Simulation summary

When alpha-beryllium dichloride (+3% uniaxial strain along [001]) is calculated with rev-vdW-DF2, the hole eff. mass (directional harmonic avg.) is 2.645 mₑ, the strain energy per atom is 4.002 meV/atom and the longitudinal stress in uniaxial tension (+) or compression (−) is 2.101 GPa.